Bi substituting for Sn in SnPb3Te4 (R3m) (1 in 4) was studied in PET-OMAD-S (machine-learned potential), where its substitution energy equals 0.35 eV.

Si substituting for Bi (site 7 of 8) in Bi4S3Se3 (Pm) (1 in 16) was studied in PET-OMat-S (machine-learned potential) (remark: doubtful: it includes the strain energy of another functional's geometry), where its substitution energy equals 0.38 eV.

Within DFT (PBE), an Au-for-Zn substitution (Au_{Zn}) in Ag2Zn (I4/mmm, tetragonal) (1 in 9) is found to have a substitution energy of -0.13 eV.

A Cd-for-Ga substitution (Cd_{Ga}) in D019 Fe3Ga (1 in 6) was studied in DFT (PBEsol) (remark: doubtful), where its substitution energy equals 1.89 eV.

A N-for-Ge substitution (N_{Ge}) in ordered Si0.5Ge0.5 (Pnma, orthorhombic) (1 in 16) was studied in PET-OMat-S (machine-learned potential), where its substitution energy equals 1.18 eV.

P substituting for Se in NiAsSe (P213) (1 in 8) was studied in DFT (PBE), where its substitution energy equals 0.17 eV.

Fe substituting for V in A15 V3Si (Pm-3n) (1 in 24) was studied in DFT (PBEsol), where its substitution energy equals -0.54 eV.

Within DFT (PBE), an Al-for-Si substitution (Al_{Si}) (site 6 of 8) in ordered Ge0.2Si0.8 (Cm, monoclinic) (1 in 24) is found to have a substitution energy of 0.70 eV.

A Zn-for-Ge substitution (Zn_{Ge}) in WGeSi (I4mm, tetragonal) (1 in 9) was studied in DFT (PBE), where its substitution energy equals 0.20 eV.

Within PBEsol+D3, an Au-for-Cd substitution (Au_{Cd}) in chalcopyrite cadmium germanium phosphide (I-42d, tetragonal) (1 in 8) (remark: doubtful: it includes the strain energy of another functional's geometry) is found to have a substitution energy of 0.85 eV.

Within DFT (LDA), a Hg-for-In substitution (Hg_{In}) in InAg3O2 (R-3m, rhombohedral) (1 in 4) (remark: doubtful: it includes the strain energy of another functional's geometry) is found to have a substitution energy of 0.70 eV.

Si substituting for Ge (next to 3 Co and 6 Mo) in MoCoGe (P31m) (1 in 9) was studied in MACE-MPA-0 (machine-learned potential), where its substitution energy equals -0.90 eV.